Computed values

When the (11-20) trigonal Ni3Ga2Al surface (#164) (t_film = 8.1 Å) is calculated with hybrid DFT (HSE06), the calculated energy gap is 0.00 eV. We ran DFT (r2SCAN) on the (110) surface of MgTi2Nb (P4/mmm) (9.3 Å film) and found that its specific surface energy is 1.79 J/m2. We ran HSE03 on orthorhombic ScZr2Fe (#62) and found that its mean density of states in a window of roughly ±0.4 eV centred on EF is 0.868 states/eV per atom. We ran DFT-LDA on the (001) surface of Ir2Si (Pnma) (15.3 Å film) and found that its mean density of states in a window of roughly ±0.2 eV centred on EF is 0.564 states/eV per atom. We ran DFT (r2SCAN) on a cobalt-on-niobium substitution (Co_Nb) in A15 Nb3Rh (on 1 of 24 sublattice sites) and found that its energy of substitution is 1.10 eV. When the (001) trirutile-type nickel tantalate surface (t_film = 13.5 Å) is calculated with HSEsol, the calculated energy gap is 3.77 eV. When the (110) tetragonal Sn5SSe4 surface (#139) (t_film = 11.8 Å) is calculated with DFT-LDA, the electron affinity is 3.81 eV. When La2Pd6P (R-3m) is calculated with DFT (r2SCAN), the a-axis lattice constant is 5.819 Å, the unit cell dimension c is 17.07 Å, the crystal density is 9.424 g/cm³, the average nearest-neighbour interatomic distance is 2.544 Å and the minimum distance between any two atoms is 2.423 Å. We ran hybrid DFT (HSE06) on the (100) tetragonal Ir4Ni surface (#87) (t_film = 8.9 Å) and found that its work function φ is 5.04 eV. We ran DFT (r2SCAN) on hexagonal IrCo (#187) and found that its mean atomic volume is 12.9 A^3/atom. We ran DFT (r2SCAN) on the (110) cubic ZrAu2Al surface (#225) (t_film = 4.6 Å) and found that its mean density of states in a window of roughly ±0.2 eV centred on EF is 0.736 states/eV per atom. When tetragonal Y5Te (#123) is calculated with r2SCAN+D3(BJ), the mean atomic volume is 30.3 A^3/atom. We ran r2SCAN+rVV10 on Au substituting for Cu (next to 4 Ag and 8 Al) in AgCu3Al12 (Fmmm) (1 in 6) and found that its mean density of states in a window of roughly ±0.4 eV centred on EF is 0.277 states/eV per atom. We ran DFT (r2SCAN) on In substituting for Ga (9-fold site) in SrAu6Ga4 (P-6m2) (1 in 12) and found that its mean density of states in a window of roughly ±0.4 eV centred on EF is 0.322 states/eV per atom. When a neutral zinc vacancy (V_Zn) (site 3 of 5) in hexagonal CuZn15 (#187) (48-atom supercell) is calculated with DFT (r2SCAN), the mean density of states in a window of roughly ±0.4 eV centred on EF is 0.179 states/eV per atom. We ran hybrid DFT (HSE06) on a neutral zirconium vacancy (V_Zr) in rhombohedral Zr2Ir3In2 (#166) (28-atom supercell) and found that its mean density of states in a window of roughly ±0.4 eV centred on EF is 0.342 states/eV per atom. We ran DFT (PBEsol) on monoclinic LaGaSe2 (#6) (remark: doubtful) and found that its average ε∞ is 14.57 and its direction-averaged n(0) is 3.817. We ran DFT (r2SCAN) on a chlorine-on-nitrogen substitution (Cl_N) in orthorhombic Zr4AlN2 (#63) (on 1 of 8 sublattice sites) and found that its a-axis lattice constant is 3.416 Å, its b lattice parameter is 11.33 Å, its unit cell dimension c is 11.79 Å, its average bond length at the dopant site (6 nearest neighbors) is 2.529 Å and its per-atom volume change ΔV/V0 is 2.862 %. We ran hybrid DFT (HSE06) on the (100) tetragonal MgY2Cu2 surface (#127) (t_film = 11.4 Å) and found that its calculated energy gap is 0.00 eV. We ran vdW-DF on a phosphorus-on-antimony substitution (P_Sb) in cubic La3Au3Sb4 (#220) (on 1 of 16 sublattice sites) (remark: doubtful: it includes the strain energy of another functional's geometry) and found that its energy of substitution is 0.37 eV. When a neutral palladium vacancy (V_Pd) in cubic IrPdCuGa (#216) (supercell size: 32 atoms, reference: pure elements) is calculated with r2SCAN+D3(BJ), the E_form is 1.44 eV. We ran DFT (PBEsol) on the (100) tetragonal Zr2Ag3 surface (#129) (t_film = 3.5 Å) and found that its work function φ is 3.81 eV. When monoclinic Sn3TeSe3 (#11) is calculated with r2SCAN+rVV10+SOC, the mean density of states in a window of roughly ±0.4 eV centred on EF is 0.351 states/eV per atom. We ran SevenNet-l3i5 (machine-learned potential) on a neutral hafnium vacancy (V_Hf) (11-fold site) in trigonal Hf6NiTe2 (#157) (supercell size: 27 atoms, reference: pure elements) and found that its E_form is 0.83 eV. We ran DFT (PBEsol) on a neutral chlorine interstitial (Cl_i) in monoclinic RbKTl2Cl4 (#10) (32-atom supercell) and found that its net spin magnetisation per cell is 1 Bohr magnetons and its maximum spin magnetic moment on a single atom is 0.164 Bohr magnetons. When a neutral Yb vacancy in Yb2MnS4 (Fd-3m) (28-atom cell) is calculated with mTASK (remark: 4f moments left out), the mean density of states in a window of roughly ±0.4 eV centred on EF is 0.241 states/eV per atom, the degree of spin polarisation around EF is 99.82 %, the net spin magnetisation per cell is 17 Bohr magnetons and the maximum spin magnetic moment on a single atom is 4.446 Bohr magnetons. When orthorhombic Mg5Zr2Ta2 (#71) is calculated with AM05 (remark: doubtful: it includes the strain energy of another functional's geometry), the E_f is 0.14 eV atom⁻¹. When the (111) surface of Fr2PdBr6 (Fm-3m) (12.4 Å film) is calculated with hybrid DFT (HSE06), the ionization potential is 6.82 eV. When the (100) surface of YZnSbO (P4/nmm) (4.0 Å film) is calculated with BEEF-vdW, the ionization potential is 3.72 eV. We ran N12 on hexagonal WMo2CrN4 (#187) and found that its mean density of states in a window of roughly ±0.4 eV centred on EF is 0.569 states/eV per atom. We ran hybrid DFT (HSE06) on rhombohedral VTa2NbC4 (#160) and found that its mean density of states in a window of roughly ±0.2 eV centred on EF is 0.318 states/eV per atom. We ran DFT (r2SCAN) on the (11-20) rhombohedral KScSe2 surface (#166) (t_film = 9.9 Å) and found that its electron affinity is 2.91 eV.